Computed values

We ran r²SCAN on orthorhombic IrPt₂Se₅Te in Pnma and found that its formation energy from the elements is -0.42 eV atom⁻¹.
When the orthorhombic NiPTi (112) surface in Pnma (spin polarization neglected) is calculated with r²SCAN, the specific surface energy is 1.94 J m-2.
When orthorhombic CsKSb in Pnma (temperature: 300) is calculated with r2SCAN+rVV10, the r2SCAN Boltzmann-transport lattice thermal conductivity κ_l along the best-conducting direction at 300 K is 0.47 W m⁻¹ K⁻¹, the isotopically pure average lattice thermal conductivity at 300 K (r2SCAN, BTE) is 0.39 W m⁻¹ K⁻¹, the Γ_4ph/Γ_total of heat-carrying phonons at 300 K (r2SCAN, BTE) is 12.5 %, the r2SCAN BTE mean free path Λ_50 at 50% thermal conductivity accumulation at 300 K is 11.6 nm, the lattice thermal conductivity along the a axis at 300 K from the Boltzmann transport equation with r2SCAN is 0.28 W m⁻¹ K⁻¹ and the κ_ph(300 K) parallel to b from the Peierls–Boltzmann equation at the r²SCAN level is 0.47 W m⁻¹ K⁻¹.
We ran r²SCAN on the trigonal AlGeP (011̄3) surface in P3m1 (remark: may be polar) and found that its specific surface energy is 1.13 J m-2.
When rhombohedral copper chromium disulfide in R3m (double counting: following, bands: r2scan, kelvin: 600, wavelength: 633) is calculated with r2SCAN+DMFT at 600 K with no U on the anions, paramagnetic, at long wavelengths, the DMFT refractive index n in the long-wavelength limit is 3.74.
We ran r2SCAN+U on monoclinic KNiO₂ in C2/m (remark: the magnetic order is undecided) and found that its site magnetic moment (max.) is 0.83 μB, its net magnetization is 0.17 T and its lowest energy among non-FM spin configurations, referenced to FM is 0.0 meV per magnetic atom.
We ran r2SCAN+rVV10 on hexagonal S₈Te₆W₇ in P6̄ and found that its net magnetic moment μ is 0.00 μB/atom.
When tetragonal Cd₂HgSe₄Zn in I4̄2m is calculated with r2SCAN+rVV10, the calculated electronic band gap is 0.69 eV.
We ran r2SCAN+rVV10 on tetragonal Ga₂Sb₄SiZn in I4̄ and found that its density is 5.38 g/cc, its decomposition energy ΔE_d (compound minus competing phases) is 28 meV per atom and its cohesive energy of the solid is 3.06 eV atom⁻¹.
We ran a learned potential, in random cells that it relaxed and DFT didn't on rhombohedral Be₄Te₅Zn in R3m (pair: Be Zn) and found that its MLIP ordering energy (MLIP-relaxed cells, no DFT relaxation) is -8 meV per atom.
We ran r2SCAN+rVV10 on Tl2LaSbS4 in P1 (no spin) and found that its shear modulus μ is 14.3 GPa and its modulus of elasticity in tension is 37.3 GPa.
When trigonal AlAsCdSe in P3m1 is calculated with r²SCAN, the volume per atom is 25.4 Å^3/atom.
When triclinic Ga₂In₆S₇Se in P1 is calculated with r2SCAN+rVV10, the density is 5.03 g/cc, the decomposition energy ΔE_d (compound minus competing phases) is 31 meV per atom and the cohesive energy of the solid is 3.57 eV atom⁻¹.
We ran Boltzmann equation in the hybrid HSE06 on zircon-type YAsO4 in I41/amd (temperature: 300) and found that its mean phonon thermal conductivity at 300 K from Boltzmann transport with the HSE06 hybrid functional is 12.41 W m⁻¹ K⁻¹, its lattice contribution to the thermal conductivity at 300 K, minimized over direction (Boltzmann equation, HSE06 hybrid functional) is 10.25 W m⁻¹ K⁻¹, its κ_L anisotropy (max/min) at 300 K from the HSE06 phonon BTE is 1.63, its phonon ⟨Γ/ω⟩ at 300 K (HSE06, BTE) is 1.23 % and its off-diagonal fraction κ_OD/κ_L at 300 K from phonon Boltzmann transport at the HSE06 level is 3.40 %.
We ran r²SCAN on the (100) surface of Pd19Pt2Au6O30 in Immm and found that its vacuum work function is 5.54 eV.
We ran Boltzmann equation in r2SCAN, with Pt's mass set to 65.4 on tetragonal BePt₂S₃ in I4̄m2 (temperature: 300, mass of: Pt, mass: 65.4) and found that its share of κ_lat due to interband phonon tunnelling at 300 K (r2SCAN, Boltzmann equation, mass substitution on one element) is 0.08 %, its Γ_4ph/Γ_total of heat-carrying phonons at 300 K (r2SCAN, BTE, mass of one element changed) is 6.3 %, its mean free path Λ_50 at which the normalized cumulative κ_lat reaches 0.5 (r²SCAN BTE, one element's mass modified, T = 300 K) is 218.4 nm, its κ_L along a at 300 K (BTE, r2SCAN, one element's mass modified) is 79.28 W m⁻¹ K⁻¹, its b-direction κ_ph at 300 K from the Peierls–Boltzmann equation at the r²SCAN level, with one element assigned a different atomic mass is 79.28 W m⁻¹ K⁻¹ and its r²SCAN Boltzmann transport lattice thermal conductivity κ_lat along c at 300 K with an artificial mass for one element is 33.48 W m⁻¹ K⁻¹.